Calculated properties

PET-MAD-S 1.6 (machine-learned potential) predicts that As3Se2S [P-3m1, trigonal] has an arithmetic mean of the Voigt and Reuss shear moduli of 21.10 GPa, a Young's modulus (Voigt–Reuss–Hill average) of 57.68 GPa, a C11 of 108.5 GPa, a C12 of 51.66 GPa, a C13 of 64.35 GPa and a C33 of 77.79 GPa.